Sc3NiSi3 (space group C2/m, monoclinic), element: Si by r2SCAN meta-GGA => mean screening shift of Si 2p3/2 -0.33 eV